Calculated properties

Within r2SCAN, half-Heusler LiMgAs is found to have an ε_inf of 6.81, an ε_ionic of 4.47, a refractive index of 2.61, a refractive index anisotropy (Δn) of 0.000, a reflectance in the transparent region below the gap of 0.199 and an electronic contribution to the polarizability of 9.22 Å³ per formula unit.
Within r2SCAN, CaScAlSiO6 [C2] is found to have an ε_inf of 3.17, an ε_ionic of 6.51, a refractive index of 1.78, a refractive index anisotropy (Δn) of 0.021, a reflectance in the transparent region below the gap of 0.079 and an electronic contribution to the polarizability of 11.7 Å³ per formula unit.
Within r2SCAN+U and HSE06, AlWO4 [P21/c] is found to have an ε_inf of 5.59, an ε_ionic of 21.2, a refractive index of 2.37, a refractive index anisotropy (Δn) of 0.304, a reflectance in the transparent region below the gap of 0.165 and an electronic contribution to the polarizability of 8.79 Å³ per formula unit.
Within r2SCAN, Al5P3S3 [Pmm2] is found to have an ε_inf of 5.76, an ε_ionic of 2.58, a refractive index of 2.40, a refractive index anisotropy (Δn) of 0.050, a reflectance in the transparent region below the gap of 0.170 and an electronic contribution to the polarizability of 34.4 Å³ per formula unit.